Calculated properties

Crystal  Symmetry  System  Theory  Remark  Result
NaCaTi₃NbV₂Co₆Sb₈  Pm  temperature: 300  Boltzmann equation in PET-MAD, on a structure that the potential relaxed and DFT didn't  -  proportion of lattice thermal conductivity due to interband phonon tunnelling at 300 K (Boltzmann transport, machine-learned interatomic potential) 5.35 %; four-phonon scattering fraction for heat-carrying phonons at 300 K (BTE, MLIP) 5.1 %; phonon mean free path at which the normalized cumulative κ_L reaches 0.5 (BTE with an MLFF, T = 300 K) 40.9 nm; κ_lat (a axis, 300 K, MLIP-BTE) 5.06 W/(m·K); κ_lat along the b axis at 300 K from the phonon Boltzmann equation with a machine-learned potential 5.39 W/(m·K); c-axis lattice thermal conductivity at 300 K from the Boltzmann transport equation with a machine-learned potential 1.50 W/(m·K)
AlTaO₄  C2/m  -  HSE06  -  calculated minimum direct band gap 6.11 eV; bandgap calculated with spin–orbit coupling (SOC) 5.78 eV
Nb₆VAl  R3̄m  -  a learned potential, on a structure that the potential relaxed and DFT didn't  -  equilibrium volume V_0 from ML force field relaxation only (no DFT relaxation) 17.03 Å3/atom; formation energy from a machine-learning potential on its own relaxed structure without DFT relaxation -0.057 eV atom⁻¹; energy relative to competing phases from a machine-learning potential, on a geometry optimized with the potential but not with DFT 68 meV/atom
BaTaNbO₆  P3̄  -  r2SCANh  -  calculated energy gap 5.16 eV
MoB2Te4  P-6m2  -  HSE06  -  calculated minimum direct band gap 1.51 eV
HfTaMn₃Co₅Sb₅  Imm2  -  r²SCAN  the magnetic order is undecided  highest magnetic moment on any atom 3.88 Bohr magnetons; μ_0M 0.45 T; magnitude of the spin polarisation P at the Fermi energy 99 %; energy advantage of parallel spin alignment over the best alternative arrangement 3.9 meV per magnetic atom
La2Be2O5  C2/c  -  DD-r2SCANH with spin-orbit coupling  -  bandgap difference (lowest direct − fundamental, DD-r2SCANH) 0.03 eV
Ba3VO5  I4/mcm  -  r2SCAN+U  -  enthalpy of formation -2.94 eV atom⁻¹